Simulation summary

GaNb [Cmmm] / DFT-PBEsol (remark: without LO-TO splitting) / highest Γ-point phonon frequency: 257 cm^-1